{"formula": "MoMnGaC", "sg": "P-6m2, No. 187", "xc": "r2SCAN", "DOS at the Fermi level [per eV per atom]": 0.54}
{"formula": "Fe2Si", "sg": "P-62m, No. 189", "xc": "r2SCAN", "ε2 at 3 eV excluding the intraband (Drude) term": 12, "ε2 at 5 eV excluding the intraband (Drude) term": 7.6}
{"formula": "MoB2O6", "sg": "C2, No. 5", "xc": "r2SCAN", "closest B–O contact distance [angstrom]": 1.40, "closest Mo–O contact distance [angstrom]": 1.76}
{"formula": "NaSmCoWO6", "sg": "P21, No. 4", "xc": "r2SCAN+U", "Vzz at the Na nucleus [×10²¹ V/m²]": -0.69, "Na quadrupolar asymmetry parameter ηQ": 0.62, "modulus of the sodium nuclear quadrupole coupling e²Qq/h [MHz]": 1.74, "highest zero-field quadrupole resonance frequency of the Na nuclei [MHz]": 0.922, "Vzz at the Co nucleus [×10²¹ V/m²]": 9.89, "Co quadrupolar asymmetry parameter ηQ": 0.19}
{"formula": "Cs3KCa2F9", "sg": "P-3m1, No. 164", "xc": "r2SCAN", "calculated insulating-spin bandgap [eV]": 7.89}
{"formula": "Zr3Co2RuGa3", "sg": "P-62m, No. 189", "xc": "r2SCAN", "B0 [GPa]": 151}
{"formula": "K2Cu2MgSe4", "sg": "C2/m, No. 12", "xc": "r2SCAN", "ρλ figure of merit along the worst transport axis [×10⁻¹⁶ Ω m²]": 99.2}
{"formula": "(H3O)2HfF6", "sg": "C2/c, No. 15", "xc": "r2SCAN+rVV10", "hole effective mass mh* at 13° from the (100) normal [m₀]": 8.1, "effective hole mass along a direction tilted 13° from the c axis [m₀]": 47, "effective mass of holes in the b direction [m₀]": 47}
{"formula": "Rb3Pa2USe6", "sg": "C2/m", "xc": "r2SCAN+rVV10", "closest Pa–Se contact distance [angstrom]": 2.92, "closest U–Se contact distance [angstrom]": 2.95, "closest Rb–Se contact distance [angstrom]": 3.37}
{"formula": "Li3BiO(OH)4·2H2O", "sg": "P-1", "xc": "HSE06", "calculated VBM–CBM gap [eV]": 5.52}
{"formula": "NbRu3Al2", "sg": "P4/mmm, No. 123", "xc": "r2SCAN", "C11 [GPa]": 423, "C12 [GPa]": 133, "C13 [GPa]": 139, "C33 [GPa]": 408, "C44 [GPa]": 100, "C66 [GPa]": 125}
{"formula": "WCuAl2", "sg": "Cmmm, No. 65", "xc": "r2SCAN", "V/N [A^3/atom]": 14.4}